DFT results

Crystal, Case, Theory, Remark, "Optical effective mass change with SOC relative to the value without SOC (undoped host, rigid bands, equal electron count) [%]"
P6₃mc phase of ZnO with 1.39% of its zinc atoms replaced by gallium (5.9×10²⁰ cm⁻³), "host at its undoped r2SCAN lattice constants, with an ordered array of neutral impurities", DFT-r2SCAN, the same calculation in HSE06 missed its lab check, 0.0